Computed values

Li4Sr3AlP2 (R3m); DFT-r2SCAN; largest atomic moment: 0.05 μB; magnetisation: 0.01 T; size of the spin polarisation at Fermi level: 46 %; lead of parallel spins over the best other order: 16.5 meV per magnetic atom
AlPO4 (framework type CAN) at T = 365 K and p = 8 bar, pure Cl2 gas; VASP (PBE-D3); heat of adsorption: 40.1 kJ/mol; barrier through the crystal: 0.361 RT; log10 of the Henry constant in mmol/(g bar): 1.88
LaRh2Ge2 (I4/mmm, no. 139); DFT-r2SCAN; net magnetic moment: 0.00 μB per atom
Li3RhF6 (R3); DFT-HSE06; theoretical least direct gap: 4.70 eV
C-terminated 3C-SiC(111) surface with 2/3 ML H and 1/3 ML CH3 at a strain of −1%; our DFT code (r²SCAN); ionisation potential: 4.37 eV
Ba2CrO4 (Pnma, no. 62); r²SCAN+U; largest atomic moment: 1.48 μB; magnetisation: 0.00 T; lead of parallel spins over the best other order: -1 meV per magnetic atom
WAs2 (tungsten diarsenide) (C2/m, no. 12), (20-1) face; DFT-r2SCAN; work function: 5.09 eV
Na17CaDy7Cl40 (P1); r²SCAN+rVV10; formation energy: -2.39 eV per atom
r-BN (R3m); r²SCAN+D4; formation energy: -1.40 eV per atom [expt.: formation enthalpy = -247.6 kJ/mol (r-BN (rhombohedral), 298 K, derived from measured w-BN to r-BN transformation enthalpy, transformation enthalpy calorimetry)]
AcIn (Pm-3m); r²SCAN+rVV10; net magnetic moment: 0.00 μB per atom
Ni3Ga3Ge4 (Im-3m, no. 229); DFT-r2SCAN; density: 7.55 g/cm³; energy above competing phases: 132 meV/atom; cohesive energy: 3.93 eV/atom; states at Fermi level: 0.29 per eV per atom
SiO2-LAU at T = 250 K and p = 3 bar, Kr, single gas; VASP (PBE-D3); barrier through the crystal: 6.52 RT; log10 of the Henry constant in mmol/(g bar): 1.81